Simulation summary

crystal & space group & functional & result \\
\hline
Ga$_{6}$P$_{3}$NSb$_{2}$ & Cm & SevenNet-0 (machine-learned potential) & transverse sound velocity v$_{t}$ of the polycrystalline aggregate 2.017 km/s; Debye temperature derived from elastic moduli 241.8 K \\
Mg3HgO4 & Pmmm & PBEsol & volume 10.9 Å³/atom \\
LiNbIrGa & F$\bar{4}$3m & PBEsol+DMFT & computed band gap E$_{g}$ 0.45 eV \\
NbRuIr$_{2}$ & P4/mmm & PBEsol & formation energy -0.50 eV per atom \\